Calculations on P63/mmc WSe2(0001) on P4/nmm AgLaOS(001) with r2SCAN+rVV10 with HSE06 band edges yield a valence band offset (WSe2 relative to AgLaOS) of -0.66 eV and a conduction band offset (WSe2 relative to AgLaOS) of -1.64 eV.

Calculations on the Mo(110)/Pt2Si(101) interface with r2SCAN+rVV10 yield an interface spacing of 2.17 angstrom.

With r2SCAN+rVV10 with HSE06 band edges, we obtain for the single-layer MoTe2/Ta(100) interface (remark: the sheet didn't stay whole; this method failed a lab check: a barrier's change between two contacts, against spectra) a φ_Bn of 0.617 eV and a φ_Bp of 0.759 eV.

Calculations on a-Ti0.6Nb0.4O2.2 on top of 4H-SiC with dielectric-dependent PBE0 (remark: a learned potential made the glass) yield a theoretical gate dielectric bandgap of 5.000 eV.

With r2SCAN+rVV10, we obtain for Fm-3m PbS(111) on a R3m MoS2(0001) substrate an interface separation energy of 0.26 J/m^2, a d_min (film–substrate) of 3.27 angstrom and an interfacial dipole shift of -0.59 eV.

With a dielectric-dependent hybrid + spin-orbit coupling, we obtain for the KNbO3–CaTiO3 heterointerface, pseudomorphic on SrTiO3(001) a valence band offset (KNbO3 relative to CaTiO3) of 0.042 eV, a theoretical band gap of KNbO3 of 2.983 eV and a theoretical band gap of CaTiO3 of 3.834 eV.

With DFT-r2SCAN, we obtain for Ta5Si3 on AlGaN2(0001) an areal energy density of the interface of 2.23 J/m^2.

Calculations on the single-layer antimonene/VS2 interface with r2SCAN+rVV10 with HSE06 band edges (remark: this method failed a lab check: a barrier's change between two contacts, against spectra) yield a φ_Bn of 1.427 eV and a φ_Bp of 0.042 eV.